Relaxed structures from a DFT study of Ti on Rh's site at the antiphase boundary on (110) in RhAl (Pm-3m)

They can include metastable forms and reference structures, such as a clean host or a free molecule. Learned potentials proposed many of the starting structures, and made any amorphous part.

A guest at one site (Al66Rh65Ti), relaxed in r2SCAN:
132
Lattice="0 8.4251 0 -8.9361 0 0 -1.4894 0.828 23.3657" pbc="T T T"
Rh -8.933 1.671 0.919
Rh -5.955 1.671 0.919
Rh -2.976 1.672 0.92
Al -7.444 3.778 0.921
Al -4.466 3.778 0.92
Al -1.486 3.778 0.92
Rh -8.933 5.885 0.921
Rh -5.955 5.885 0.921
Rh -2.976 5.884 0.918
Al -7.444 7.99 0.923
Al -4.465 7.99 0.923
Al -1.486 7.99 0.923
Al -7.444 1.675 3.031
Al -4.467 1.674 3.03
Al -1.486 1.674 3.03
Rh -8.934 3.783 3.018
Rh -5.955 3.783 3.017
Rh -2.976 3.784 3.015
Al -7.444 5.888 3.032
Al -4.466 5.889 3.03
Al -1.488 5.889 3.03
Rh -8.933 7.994 3.022
Rh -5.956 7.994 3.022
Rh -2.976 7.994 3.018
Rh -8.936 1.681 5.115
Rh -5.955 1.682 5.116
Rh -2.977 1.674 5.11
Al -7.445 3.782 5.135
Al -4.458 3.783 5.129
Al -1.497 3.783 5.129
Rh -8.935 5.89 5.121
Rh -5.956 5.89 5.12
Rh -2.977 5.895 5.118
Al -7.445 8.001 5.144
Al -4.469 7.997 5.141
Al -1.485 7.997 5.141
Rh -8.95 3.765 7.191
Rh -5.942 3.766 7.192
Rh -2.979 3.771 7.199
Rh -8.937 8.015 7.211
Rh -5.955 8.014 7.211
Rh -2.978 7.995 7.206
Al -7.444 1.672 7.271
Al -4.458 1.672 7.268
Al -1.496 1.673 7.268
Al -7.445 5.902 7.256
Al -4.459 5.886 7.263
Al -1.495 5.886 7.262
Al -7.447 3.859 9.236
Rh -2.976 1.605 9.313
Rh -2.975 5.782 9.306
Rh -8.949 5.857 9.28
Rh -5.942 5.855 9.283
Rh -8.898 1.648 9.385
Rh -5.989 1.645 9.387
Al -4.476 3.731 9.394
Al -1.479 3.731 9.393
Al -4.439 7.925 9.375
Al -1.517 7.925 9.375
Al -7.446 7.952 9.405
Ti -7.447 2.372 11.431
Al -2.974 0.461 11.614
Al -2.973 4.592 11.612
Al -8.93 4.711 11.596
Al -5.954 4.71 11.598
Al -9.063 8.713 11.64
Al -5.822 8.715 11.642
Rh -4.567 2.559 11.701
Rh -1.382 2.558 11.703
Rh -4.422 6.739 11.704
Rh -1.529 6.739 11.705
Rh -7.442 6.78 11.696
Al -2.975 2.491 13.706
Al -8.929 6.698 13.732
Al -5.956 6.697 13.732
Rh -7.442 8.858 13.74
Al -8.949 2.497 13.783
Al -5.936 2.497 13.781
Rh -7.442 4.561 13.76
Rh -4.46 4.586 13.79
Rh -1.486 4.586 13.79
Al -2.975 6.695 13.753
Rh -4.451 8.81 13.808
Rh -1.496 8.811 13.808
Rh -7.442 2.482 15.884
Rh -4.457 2.483 15.892
Rh -1.49 2.483 15.894
Al -8.927 4.593 15.851
Al -5.957 4.592 15.851
Al -2.974 4.589 15.856
Rh -7.442 6.703 15.867
Rh -4.469 6.693 15.877
Rh -1.48 6.694 15.878
Al -8.925 8.803 15.853
Al -5.96 8.803 15.853
Al -2.975 8.803 15.872
Al -8.933 2.487 17.97
Al -5.952 2.487 17.969
Al -2.975 2.487 17.977
Rh -7.443 4.593 17.973
Rh -4.465 4.595 17.978
Rh -1.485 4.595 17.978
Al -8.93 6.699 17.966
Al -5.956 6.7 17.966
Al -2.975 6.698 17.967
Rh -7.443 8.806 17.978
Rh -4.465 8.802 17.979
Rh -1.484 8.802 17.98
Rh -7.443 2.491 20.08
Rh -4.465 2.49 20.079
Rh -1.485 2.49 20.079
Al -8.933 4.597 20.074
Al -5.954 4.597 20.074
Al -2.975 4.597 20.075
Rh -7.444 6.702 20.077
Rh -4.465 6.703 20.079
Rh -1.486 6.702 20.078
Al -8.932 8.809 20.076
Al -5.955 8.809 20.076
Al -2.976 8.808 20.076
Al -8.933 2.495 22.183
Al -5.955 2.495 22.183
Al -2.976 2.495 22.182
Rh -7.444 4.602 22.182
Rh -4.465 4.601 22.181
Rh -1.486 4.601 22.181
Al -8.933 6.707 22.182
Al -5.955 6.707 22.182
Al -2.976 6.707 22.181
Rh -7.444 8.813 22.182
Rh -4.465 8.814 22.182
Rh -1.486 8.813 22.182

A guest at one site (Al66Rh65Ti), relaxed in r2SCAN:
132
Lattice="0 8.4251 0 -8.9361 0 0 -1.4894 0.828 23.3657" pbc="T T T"
Rh -8.933 1.666 0.919
Rh -5.955 1.666 0.919
Rh -2.976 1.666 0.919
Al -7.444 3.772 0.924
Al -4.465 3.772 0.924
Al -1.486 3.772 0.924
Rh -8.933 5.879 0.92
Rh -5.954 5.879 0.92
Rh -2.976 5.879 0.921
Al -7.444 7.984 0.923
Al -4.465 7.985 0.923
Al -1.487 7.984 0.923
Al -7.444 1.667 3.028
Al -4.466 1.667 3.027
Al -1.486 1.667 3.027
Rh -8.933 3.774 3.016
Rh -5.954 3.774 3.016
Rh -2.976 3.773 3.016
Al -7.444 5.878 3.031
Al -4.466 5.879 3.031
Al -1.486 5.879 3.031
Rh -8.934 7.985 3.015
Rh -5.955 7.985 3.015
Rh -2.976 7.986 3.016
Rh -8.935 1.667 5.107
Rh -5.954 1.667 5.107
Rh -2.977 1.667 5.108
Al -7.445 3.773 5.137
Al -4.466 3.773 5.137
Al -1.487 3.773 5.137
Rh -8.933 5.878 5.112
Rh -5.956 5.879 5.112
Rh -2.977 5.878 5.11
Al -7.444 7.982 5.133
Al -4.468 7.982 5.132
Al -1.485 7.982 5.133
Al -7.444 1.658 7.24
Rh -8.934 3.767 7.193
Rh -5.956 3.768 7.193
Rh -2.976 3.767 7.195
Rh -8.934 7.974 7.188
Rh -5.955 7.973 7.189
Rh -2.977 7.972 7.185
Al -4.457 1.659 7.253
Al -1.495 1.658 7.252
Al -7.444 5.869 7.274
Al -4.469 5.866 7.266
Al -1.482 5.867 7.267
Rh -8.935 1.605 9.258
Rh -5.951 1.605 9.258
Rh -2.975 1.585 9.297
Rh -8.931 5.81 9.317
Rh -5.954 5.809 9.318
Rh -2.974 5.798 9.3
Al -4.449 7.914 9.344
Al -1.505 7.913 9.343
Al -7.444 3.712 9.379
Al -4.466 3.712 9.378
Al -1.487 3.713 9.378
Al -7.444 7.922 9.374
Al -9.046 0.495 11.458
Al -5.842 0.496 11.463
Al -2.974 0.46 11.621
Al -8.92 4.67 11.605
Al -5.963 4.669 11.606
Al -2.975 4.69 11.599
Rh -7.445 2.517 11.745
Rh -4.448 2.602 11.687
Rh -1.503 2.603 11.687
Rh -4.478 6.802 11.689
Rh -1.474 6.801 11.688
Rh -7.443 6.899 11.824
Ti -7.449 8.753 13.625
Al -2.975 2.462 13.731
Al -8.982 2.571 13.736
Al -5.905 2.567 13.735
Al -2.975 6.747 13.722
Rh -7.442 4.617 13.79
Rh -4.432 4.599 13.806
Rh -1.518 4.598 13.806
Al -9.03 6.608 13.777
Al -5.857 6.612 13.777
Rh -4.518 8.818 13.805
Rh -1.425 8.819 13.804
Al -2.976 8.812 15.846
Rh -7.443 2.465 15.853
Rh -4.458 2.49 15.892
Rh -1.491 2.489 15.893
Al -8.925 4.595 15.872
Al -5.961 4.595 15.871
Al -2.975 4.593 15.88
Rh -7.443 6.731 15.863
Rh -4.449 6.7 15.903
Rh -1.5 6.7 15.903
Al -8.956 8.812 15.91
Al -5.931 8.812 15.906
Al -8.928 2.492 17.969
Al -5.959 2.492 17.968
Al -2.976 2.49 17.977
Rh -7.444 4.596 17.985
Rh -4.468 4.594 17.987
Rh -1.483 4.594 17.988
Al -8.928 6.7 17.972
Al -5.959 6.701 17.971
Al -2.976 6.7 17.987
Rh -7.443 8.809 17.99
Rh -4.46 8.808 17.995
Rh -1.492 8.808 17.996
Rh -7.444 2.49 20.082
Rh -4.465 2.492 20.084
Rh -1.486 2.491 20.084
Al -8.932 4.597 20.083
Al -5.956 4.597 20.083
Al -2.976 4.596 20.083
Rh -7.444 6.704 20.084
Rh -4.466 6.701 20.086
Rh -1.486 6.701 20.086
Al -8.933 8.81 20.083
Al -5.954 8.81 20.083
Al -2.976 8.81 20.09
Al -8.933 2.492 22.185
Al -5.955 2.492 22.184
Al -2.976 2.493 22.185
Rh -7.444 4.598 22.186
Rh -4.466 4.599 22.186
Rh -1.486 4.598 22.186
Al -8.933 6.705 22.186
Al -5.955 6.705 22.186
Al -2.976 6.704 22.186
Rh -7.444 8.811 22.185
Rh -4.466 8.811 22.186
Rh -1.486 8.811 22.186

A guest at one site (Al66Rh65Ti, net moment 1.4 μB), relaxed in r2SCAN:
132
Lattice="0 8.4251 0 -8.9361 0 0 -1.4894 0.828 23.3657" pbc="T T T"
Rh -8.932 1.663 0.925
Rh -5.954 1.663 0.925
Rh -2.976 1.663 0.925
Al -7.444 3.769 0.927
Al -4.465 3.769 0.927
Al -1.486 3.769 0.927
Rh -8.934 5.875 0.924
Rh -5.954 5.875 0.926
Rh -2.976 5.876 0.924
Al -7.443 7.981 0.928
Al -4.465 7.981 0.928
Al -1.486 7.981 0.928
Al -7.444 1.664 3.035
Al -4.465 1.664 3.035
Al -1.487 1.664 3.034
Rh -8.933 3.771 3.019
Rh -5.955 3.771 3.02
Rh -2.976 3.771 3.019
Al -7.444 5.877 3.035
Al -4.466 5.876 3.034
Al -1.486 5.876 3.035
Rh -8.933 7.983 3.019
Rh -5.955 7.984 3.02
Rh -2.976 7.984 3.02
Rh -8.934 1.664 5.112
Rh -5.956 1.664 5.112
Rh -2.977 1.665 5.112
Al -7.445 3.769 5.141
Al -4.466 3.769 5.14
Al -1.487 3.769 5.14
Rh -8.934 5.877 5.113
Rh -5.956 5.877 5.113
Rh -2.977 5.876 5.111
Al -7.445 7.981 5.141
Al -4.466 7.981 5.141
Al -1.487 7.981 5.141
Rh -8.934 3.76 7.194
Rh -5.956 3.76 7.194
Rh -2.977 3.762 7.193
Rh -8.934 7.973 7.195
Rh -5.956 7.973 7.195
Rh -2.977 7.972 7.191
Al -7.444 1.652 7.265
Al -4.466 1.653 7.264
Al -1.486 1.653 7.264
Al -7.444 5.866 7.267
Al -4.464 5.867 7.263
Al -1.487 5.867 7.263
Rh -8.93 1.581 9.294
Rh -5.956 1.581 9.294
Rh -2.975 1.578 9.289
Rh -8.937 5.794 9.295
Rh -5.949 5.794 9.294
Rh -2.976 5.8 9.294
Al -7.444 3.708 9.375
Al -4.464 3.707 9.369
Al -1.491 3.707 9.369
Al -7.445 7.915 9.378
Al -4.468 7.918 9.378
Al -1.486 7.919 9.379
Al -8.925 0.466 11.603
Al -5.962 0.466 11.603
Al -2.976 0.461 11.598
Al -8.931 4.684 11.599
Al -5.956 4.684 11.599
Al -2.976 4.691 11.592
Rh -7.445 2.594 11.66
Rh -4.442 2.591 11.657
Rh -1.514 2.591 11.655
Rh -7.446 6.799 11.681
Rh -4.472 6.807 11.683
Rh -1.482 6.808 11.683
Al -8.994 2.533 13.631
Al -5.898 2.533 13.636
Al -2.976 2.517 13.734
Al -8.922 6.733 13.713
Al -5.966 6.734 13.712
Al -2.976 6.735 13.712
Rh -7.443 4.614 13.8
Rh -4.452 4.632 13.778
Rh -1.499 4.632 13.778
Rh -4.46 8.832 13.789
Rh -1.491 8.831 13.788
Rh -7.444 8.871 13.832
Ti -7.444 2.473 15.827
Al -8.97 4.657 15.845
Al -5.916 4.657 15.846
Rh -4.496 2.496 15.884
Rh -1.453 2.496 15.882
Al -2.975 4.572 15.851
Rh -7.443 6.711 15.879
Rh -4.444 6.705 15.884
Rh -1.506 6.704 15.884
Al -8.986 8.749 15.873
Al -5.901 8.75 15.874
Al -2.975 8.845 15.856
Al -8.967 2.482 18.025
Al -5.915 2.482 18.031
Al -2.975 2.489 17.953
Rh -7.443 4.575 17.966
Rh -4.458 4.597 17.988
Rh -1.491 4.596 17.988
Al -8.921 6.698 17.979
Al -5.964 6.699 17.979
Al -2.974 6.698 17.977
Rh -7.443 8.815 17.984
Rh -4.453 8.8 17.997
Rh -1.496 8.8 17.996
Rh -7.443 2.487 20.099
Rh -4.455 2.487 20.099
Rh -1.493 2.487 20.099
Al -8.927 4.596 20.078
Al -5.959 4.596 20.078
Al -2.975 4.596 20.081
Rh -7.443 6.697 20.099
Rh -4.466 6.698 20.088
Rh -1.484 6.698 20.088
Al -8.928 8.802 20.082
Al -5.958 8.802 20.083
Al -2.975 8.803 20.088
Al -8.932 2.489 22.192
Al -5.954 2.489 22.191
Al -2.975 2.489 22.199
Rh -7.443 4.594 22.191
Rh -4.464 4.596 22.189
Rh -1.486 4.596 22.189
Al -8.932 6.7 22.192
Al -5.954 6.7 22.191
Al -2.975 6.701 22.188
Rh -7.443 8.807 22.192
Rh -4.465 8.806 22.19
Rh -1.486 8.806 22.19

A guest at one site (Al66Rh65Ti, net moment 2.2 μB), relaxed in r2SCAN:
132
Lattice="0 8.4251 0 -8.9361 0 0 -1.4894 0.828 23.3657" pbc="T T T"
Rh -8.94 1.666 0.936
Rh -5.954 1.666 0.939
Rh -2.967 1.666 0.937
Al -7.438 3.776 0.928
Al -4.47 3.776 0.928
Al -1.486 3.775 0.93
Rh -8.932 5.879 0.93
Rh -5.954 5.879 0.949
Rh -2.976 5.879 0.93
Al -7.438 7.981 0.929
Al -4.47 7.981 0.929
Al -1.486 7.981 0.93
Al -7.443 1.664 3.042
Al -4.466 1.665 3.042
Al -1.486 1.664 3.048
Rh -8.934 3.772 3.026
Rh -5.955 3.771 3.03
Rh -2.975 3.772 3.026
Al -7.444 5.877 3.044
Al -4.465 5.877 3.044
Al -1.486 5.877 3.039
Rh -8.933 7.984 3.026
Rh -5.955 7.986 3.03
Rh -2.975 7.984 3.026
Rh -8.934 1.663 5.121
Rh -5.955 1.663 5.122
Rh -2.977 1.662 5.12
Al -7.444 3.767 5.148
Al -4.466 3.767 5.148
Al -1.487 3.767 5.147
Rh -8.935 5.875 5.12
Rh -5.955 5.875 5.123
Rh -2.976 5.875 5.121
Al -7.444 7.98 5.148
Al -4.466 7.98 5.148
Al -1.487 7.979 5.148
Rh -8.934 3.757 7.202
Rh -5.955 3.756 7.203
Rh -2.977 3.756 7.202
Rh -8.934 7.969 7.202
Rh -5.955 7.969 7.203
Rh -2.977 7.969 7.202
Al -7.444 1.649 7.274
Al -4.465 1.649 7.273
Al -1.487 1.649 7.272
Al -7.444 5.862 7.273
Al -4.465 5.862 7.273
Al -1.486 5.862 7.273
Rh -8.934 1.576 9.301
Rh -5.952 1.575 9.302
Rh -2.974 1.575 9.302
Rh -8.932 5.788 9.302
Rh -5.953 5.789 9.302
Rh -2.975 5.788 9.302
Al -7.444 3.698 9.385
Al -4.466 3.698 9.385
Al -1.487 3.699 9.384
Al -7.445 7.912 9.385
Al -4.466 7.911 9.386
Al -1.487 7.91 9.386
Al -8.932 0.461 11.603
Al -5.954 0.461 11.603
Al -2.975 0.462 11.603
Al -8.931 4.674 11.603
Al -5.955 4.675 11.603
Al -2.976 4.675 11.604
Rh -7.445 2.582 11.682
Rh -4.468 2.585 11.684
Rh -1.487 2.585 11.683
Rh -7.446 6.797 11.682
Rh -4.465 6.797 11.686
Rh -1.488 6.797 11.686
Al -8.932 2.511 13.714
Al -5.956 2.511 13.714
Al -2.976 2.511 13.709
Al -8.932 6.723 13.713
Al -5.956 6.723 13.713
Al -2.976 6.723 13.718
Rh -7.443 4.613 13.78
Rh -4.465 4.617 13.786
Rh -1.486 4.617 13.786
Rh -7.444 8.831 13.781
Rh -4.464 8.828 13.786
Rh -1.486 8.828 13.786
Al -8.927 4.61 15.844
Al -5.96 4.609 15.844
Al -2.976 4.609 15.844
Rh -7.443 6.71 15.849
Al -8.927 8.814 15.845
Al -5.96 8.814 15.845
Al -2.976 8.815 15.844
Rh -7.443 2.498 15.859
Rh -4.457 2.498 15.862
Rh -1.495 2.497 15.861
Rh -4.465 6.71 15.868
Rh -1.486 6.71 15.868
Al -8.967 2.495 17.904
Al -5.923 2.495 17.909
Al -8.921 6.708 17.945
Al -5.967 6.708 17.945
Al -2.976 2.495 17.972
Rh -7.444 4.601 17.968
Rh -4.458 4.608 17.964
Rh -1.494 4.608 17.964
Al -2.976 6.708 17.952
Rh -7.444 8.813 17.969
Rh -4.458 8.806 17.964
Rh -1.493 8.806 17.964
Ti -7.443 2.494 20.074
Rh -4.477 2.493 20.077
Rh -1.474 2.493 20.075
Al -8.965 4.649 20.072
Al -5.922 4.648 20.073
Al -2.975 4.576 20.072
Rh -7.444 6.706 20.076
Rh -4.45 6.706 20.077
Rh -1.5 6.706 20.076
Al -8.965 8.765 20.073
Al -5.922 8.764 20.074
Al -2.975 8.837 20.072
Al -8.964 2.494 22.233
Al -5.919 2.494 22.238
Al -2.975 2.494 22.168
Rh -7.444 4.603 22.19
Rh -4.457 4.607 22.193
Rh -1.493 4.607 22.193
Al -8.922 6.706 22.196
Al -5.965 6.706 22.196
Al -2.975 6.706 22.19
Rh -7.443 8.81 22.191
Rh -4.457 8.805 22.194
Rh -1.493 8.806 22.193

A guest at one site (Al66Rh65Ti, net moment 2.3 μB), relaxed in r2SCAN:
132
Lattice="0 8.4251 0 -8.9361 0 0 -1.4894 0.828 23.3657" pbc="T T T"
Rh -8.94 1.674 0.931
Rh -5.954 1.669 0.928
Rh -2.968 1.674 0.932
Al -7.432 3.773 0.939
Al -4.476 3.773 0.939
Al -1.486 3.772 0.932
Rh -8.94 5.872 0.931
Rh -5.954 5.877 0.929
Rh -2.968 5.872 0.931
Al -1.486 7.985 0.911
Al -7.474 7.985 0.974
Al -4.431 7.985 0.979
Al -7.438 1.669 3.039
Al -4.47 1.669 3.039
Al -1.486 1.668 3.04
Rh -8.932 3.772 3.029
Rh -5.954 3.772 3.049
Rh -2.976 3.772 3.03
Al -7.438 5.874 3.039
Al -4.471 5.874 3.039
Al -1.486 5.874 3.04
Rh -8.94 7.985 3.035
Rh -5.954 7.985 3.038
Rh -2.967 7.985 3.036
Rh -8.934 1.663 5.123
Rh -5.955 1.661 5.128
Rh -2.976 1.663 5.123
Al -1.486 3.767 5.15
Rh -8.934 5.875 5.123
Rh -5.955 5.877 5.128
Rh -2.976 5.875 5.123
Al -7.444 3.767 5.154
Al -4.466 3.767 5.154
Al -7.443 7.98 5.153
Al -4.466 7.98 5.152
Al -1.486 7.98 5.158
Rh -8.934 3.756 7.205
Rh -5.955 3.756 7.208
Rh -2.976 3.757 7.206
Rh -8.933 7.969 7.206
Rh -5.954 7.969 7.208
Rh -2.976 7.969 7.206
Al -7.443 1.649 7.276
Al -4.465 1.649 7.276
Al -1.486 1.65 7.275
Al -7.443 5.862 7.276
Al -4.465 5.862 7.276
Al -1.486 5.862 7.275
Rh -8.932 1.576 9.305
Rh -5.953 1.576 9.307
Rh -2.975 1.575 9.305
Rh -8.932 5.788 9.305
Rh -5.952 5.788 9.307
Rh -2.974 5.788 9.306
Al -7.445 3.699 9.388
Al -4.466 3.698 9.389
Al -1.487 3.698 9.389
Al -7.444 7.911 9.39
Al -4.466 7.911 9.39
Al -1.487 7.911 9.389
Al -8.932 0.461 11.605
Al -5.955 0.462 11.605
Al -2.976 0.462 11.606
Al -8.933 4.674 11.605
Al -5.954 4.674 11.606
Al -2.976 4.675 11.606
Rh -7.446 2.584 11.688
Rh -4.466 2.584 11.689
Rh -1.488 2.585 11.689
Rh -7.445 6.796 11.688
Rh -4.466 6.797 11.689
Rh -1.487 6.797 11.689
Al -8.933 2.51 13.719
Al -5.955 2.51 13.718
Al -2.976 2.511 13.719
Al -8.933 6.723 13.719
Al -5.955 6.723 13.719
Al -2.976 6.723 13.719
Rh -7.443 4.616 13.786
Rh -4.464 4.616 13.789
Rh -1.486 4.616 13.789
Rh -7.444 8.828 13.786
Rh -4.465 8.828 13.788
Rh -1.486 8.828 13.788
Al -8.933 4.605 15.841
Al -5.955 4.605 15.84
Al -2.976 4.605 15.845
Al -8.932 8.818 15.842
Al -5.955 8.818 15.842
Al -2.976 8.818 15.837
Rh -7.443 2.495 15.867
Rh -4.464 2.497 15.872
Rh -1.486 2.498 15.872
Rh -7.443 6.711 15.867
Rh -4.464 6.709 15.872
Rh -1.486 6.709 15.872
Rh -7.444 4.6 17.946
Al -8.928 2.499 17.955
Al -5.96 2.499 17.955
Al -2.976 2.498 17.954
Rh -4.466 4.6 17.965
Rh -1.486 4.6 17.965
Al -8.928 6.703 17.955
Al -5.96 6.703 17.955
Al -2.976 6.704 17.954
Rh -7.444 8.812 17.956
Rh -4.458 8.813 17.959
Rh -1.495 8.813 17.959
Al -8.967 8.812 20.016
Al -5.924 8.812 20.021
Rh -7.444 2.495 20.066
Rh -4.458 2.5 20.064
Rh -1.494 2.501 20.063
Al -8.922 4.6 20.056
Al -5.966 4.6 20.056
Al -2.976 4.6 20.062
Rh -7.444 6.703 20.066
Rh -4.458 6.699 20.063
Rh -1.494 6.698 20.063
Al -2.976 8.812 20.084
Al -8.965 2.541 22.18
Al -5.923 2.541 22.181
Al -2.976 2.47 22.18
Rh -7.444 4.6 22.18
Rh -4.451 4.6 22.18
Rh -1.5 4.6 22.18
Al -8.964 6.659 22.179
Al -5.923 6.659 22.181
Al -2.976 6.731 22.18
Ti -7.444 8.813 22.18
Rh -4.476 8.813 22.181
Rh -1.475 8.813 22.18
